TlPb6BiNiSi6O21 (R-3) by DFT-HSE06 -> calculated minimum direct energy gap 3.66 eV